DFT results

With HISS, we obtain for oxygen vacancy (V_O) in the vicinity of the SiO2/Si(111) interface (distance to interface 1 = 3.3 Å, in a-SiO2, Si coordination number 2) (remark: one site in one model; shallow levels aren't counted) a charge state stable for all Fermi levels in the Si band gap of 0.00 e.